Computed values

crystal & functional & W_sep [J/m^2] & minimum atom–atom distance between film and substrate [angstrom] & contact potential difference (CPD) [eV] \\
\hline
Ti6Ge5(110) (Ibam) with a TaO2(100) (P42/mnm) overlayer & r2SCAN+rVV10 & 2.26 & 1.88 & 0.329 \\